{"formula": "hexagonal Ni3InSn5 intermetallic", "sg": "P6/mmm", "case": "neutral vacant Sn site (next to 6 Ni), 27-site supercell", "xc": "DFT-PBEsol", "remark": "doubtful: it relaxed to a cell whose proportions differ from the given one's by over 8%", "DOS near EF (about ±0.4 eV) [states/eV per atom]": 0.581}